Simulation summary

We ran HSE06 on r²SCAN+rVV10 geometries on zincblende GaN with 18.8% Hf and 6.25% charge-compensating vacancies on the cation sublattice (σ = 0, single SQS configuration, Ga36Hf9N48) (remark: not checked against measurements) and found that its ΔE vs. wurtzite (B4) is 57.8 meV per formula unit.
When the layered hexagonal polymorph of GaN (kept unbuckled) containing 4.17% beryllium in its cation sublattice and 4.17% oxygen in its anion sublattice (σ = 0, single SQS configuration, Ga46Be2N46O2) is calculated with r²SCAN+rVV10 (remark: not checked against measurements), the ΔE vs. wurtzite (B4) is 465.4 meV per formula unit.
When Zn-doped Al0.75Sc0.25N in the planar-constrained layered hexagonal phase (18.8% cation substitution, compensating vacancies at 6.25% of N sites) (σ = 0, single SQS configuration, Al27Sc12Zn9N45) is calculated with HSE06 on r²SCAN+rVV10 geometries (remark: not checked against measurements), the ΔE vs. wurtzite (B4) is 52.4 meV per formula unit.
When layered hexagonal (held flat) GaN with Mg on 25% of the cation sites and Zr on 25% of the cation sites (stress-free, one quasi-random Ga24Mg12Zr12N48 cell) is calculated with PBEsol (remark: not checked against measurements), the ΔE vs. wurtzite (B4) is 102.3 meV per formula unit.
When zinc-blende-type GaN alloyed with Y at a cation fraction of 41.7% (σ = 0, single SQS configuration, Ga28Y20N48) is calculated with r²SCAN+rVV10 (remark: not checked against measurements), the ΔE vs. wurtzite (B4) is 82.3 meV per formula unit.
When Al0.67Sc0.33N with 50% cation-site Ga doping in the layered-hexagonal (h-BN-type) phase, layers held planar (σ = 0, single SQS configuration, Ga24Sc16Al8N48) is calculated with r²SCAN+rVV10 (remark: not checked against measurements), the ΔE vs. wurtzite (B4) is 182.2 meV per formula unit.
When zinc blende GaN with Zn on 16.7% of the cation sites and Zr on 16.7% of the cation sites (stress-free, one quasi-random Ga32Zn8Zr8N48 cell) is calculated with r2SCAN (remark: not checked against measurements; sensitive to the k-mesh or electronic state), the ΔE vs. wurtzite (B4) is 14.9 meV per formula unit.
We ran HSE06 on r²SCAN+rVV10 geometries on layered hexagonal (held flat) GaN with Si on 6.25% of the cation sites and compensating vacancies on 2.08% of the cation sites (stress-free, one quasi-random Ga44Si3N48 cell) (remark: not checked against measurements) and found that its ΔE vs. wurtzite (B4) is 460.3 meV per formula unit.
When ZB AlN:Zn,O (8.33% of cations replaced by Zn, 8.33% of anions by O) (σ = 0, single SQS configuration, Al44Zn4N44O4) is calculated with LDA (remark: not checked against measurements), the ΔE vs. wurtzite (B4) is 33.1 meV per formula unit.
We ran PBEsol on Cr-substituted AlN in the rocksalt structure (Cr cation-site fraction 33.3%) (σ = 0, single SQS configuration, Al32Cr16N48) (remark: the same calculation in r2SCAN+rVV10 missed its lab check; a structure has almost no gap, so the k-mesh may be too coarse; a structure wasn't relaxed in its final electronic state; an electronic state is unsure; sensitive to the k-mesh or electronic state) and found that its ΔE vs. wurtzite (B4) is -177.5 meV per formula unit.
We ran r2SCAN on layered hexagonal AlN co-doped with 25 cat% Zn and 25 cat% Zr, held flat (σ = 0, single SQS configuration, Al24Zn12Zr12N48) (remark: not checked against measurements) and found that its ΔE vs. wurtzite (B4) is 132.1 meV per formula unit.
We ran r2SCAN on Ga-substituted AlN in the rocksalt structure (Ga cation-site fraction 83.3%) (σ = 0, single SQS configuration, Ga40Al8N48) (remark: the same calculation in r2SCAN+rVV10 missed its lab check) and found that its ΔE vs. wurtzite (B4) is 870.0 meV per formula unit.
We ran r²SCAN+rVV10 on zinc blende Al0.67Sc0.33N with Mg on 6.25% of the cation sites and compensating vacancies on 2.08% of the N sites (stress-free, one quasi-random Al29Sc16Mg3N47 cell) (remark: not checked against measurements) and found that its ΔE vs. wurtzite (B4) is 131.7 meV per formula unit.
We ran LDA on AlN with 27.1% cation-site Sc doping in the layered-hexagonal (h-BN-type) phase, layers held planar (σ = 0, single SQS configuration, Al35Sc13N48) (remark: not checked against measurements) and found that its ΔE vs. wurtzite (B4) is 55.1 meV per formula unit.
We ran HSE06 on r²SCAN+rVV10 geometries on zinc blende AlN with La on 25% of the cation sites (stress-free, one quasi-random Al36La12N48 cell) (remark: not checked against measurements) and found that its ΔE vs. wurtzite (B4) is 159.7 meV per formula unit.
When layered hexagonal GaN co-doped with 16.7 cat% Mg and 8.33 cat% Nb, held flat (σ = 0, single SQS configuration, Ga36Mg8Nb4N48) is calculated with PBEsol (remark: not checked against measurements), the ΔE vs. wurtzite (B4) is 296.6 meV per formula unit.
We ran PBEsol on layered hexagonal (held flat) Al0.67Sc0.33N with Be on 4.17% of the cation sites and O on 4.17% of the anion sites (stress-free, one quasi-random Al30Sc16Be2N46O2 cell) (remark: not checked against measurements) and found that its ΔE vs. wurtzite (B4) is 54.3 meV per formula unit.
When rock salt AlN with Mg on 4.17% of the cation sites and Ti on 4.17% of the cation sites (stress-free, one quasi-random Al44Mg2Ti2N48 cell) is calculated with LDA (remark: the same calculation in r2SCAN+rVV10 missed its lab check), the ΔE vs. wurtzite (B4) is 150.0 meV per formula unit.
When Sr-substituted ZnO in the rocksalt structure (Sr cation-site fraction 25%) (σ = 0, single SQS configuration, Zn36Sr12O48) is calculated with r2SCAN (remark: the same calculation in r2SCAN+rVV10 missed its lab check), the ΔE vs. wurtzite (B4) is 161.9 meV per formula unit.
When AlN with 6.25% cation-site B doping in the layered-hexagonal (h-BN-type) phase, layers held planar (σ = 0, single SQS configuration, Al45B3N48) is calculated with r2SCAN (remark: not checked against measurements), the ΔE vs. wurtzite (B4) is 272.6 meV per formula unit.
When Al0.83Sc0.17N with 2.08% cation-site In doping in the layered-hexagonal (h-BN-type) phase, layers held planar (σ = 0, single SQS configuration, Al39Sc8InN48) is calculated with LDA (remark: not checked against measurements), the ΔE vs. wurtzite (B4) is 113.9 meV per formula unit.
When rock salt-type AlN:Mg,Hf (25% Mg, 25% Hf, relative to all cations) (σ = 0, single SQS configuration, Al24Mg12Hf12N48) is calculated with r2SCAN (remark: the same calculation in r2SCAN+rVV10 missed its lab check), the ΔE vs. wurtzite (B4) is 58.0 meV per formula unit.
When zinc blende AlN with In on 33.3% of the cation sites (stress-free, one quasi-random Al32In16N48 cell) is calculated with r2SCAN (remark: not checked against measurements), the ΔE vs. wurtzite (B4) is 19.2 meV per formula unit.
We ran r²SCAN+rVV10 on AlN with 50% cation-site In doping in the layered-hexagonal (h-BN-type) phase, layers held planar (σ = 0, single SQS configuration, Al24In24N48) (remark: not checked against measurements) and found that its ΔE vs. wurtzite (B4) is 335.6 meV per formula unit.